DFT results

| Compound | Space group | System | experiment | Theory | Remark | Result |
|---|---|---|---|---|---|---|
| Cu1 In1 Pd4(110) slab | C2/m, monoclinic | 10.4-Å-thick slab | - | GGA-PBEsol | - | vacuum work function 4.82 eV |
| Al1 Cu1 Ni1 Ti1 | F4̄3m, cubic | - | - | GGA-PBEsol | - | bulk modulus 165 GPa |
| Ag1 In5 Ni2 Pd2 | P3m1, trigonal | - | - | MACE-MPA-0 (machine-learned potential) | - | bulk modulus 84 GPa |
| coesite (SiO2) | C2/c | Se substituting for Si (site 2 of 2), 1 in 8 | undoped SiO2 (α-quartz, P3121): band gap 8.9 eV | DFT-LDA | - | calculated widest band gap in the vicinity of the Fermi level 3.660 eV; calculated energy gap between occupied and unoccupied states 3.660 eV |
| W2Se3Te | P2/m | sheet, 1 layer | - | DFT-LDA | doubtful | IP 5.47 eV |
| ZrNbGa | I4/mmm | - | - | r2SCAN+SOC | doubtful: it includes the strain energy of another functional's geometry | heat of formation -0.52 eV per atom |
| ordered YSe₀.₇₅S₀.₂₅ | Pm3̄m, cubic | neutral Se vacancy (VSe), 32-atom supercell, referenced to the pure elements | - | vdW-DF-cx | doubtful: it includes the strain energy of another functional's geometry | E_form 4.05 eV |
| AgInTiS3 | Cmcm | - | - | HISS | - | conduction-band effective mass 0.90 m_0 |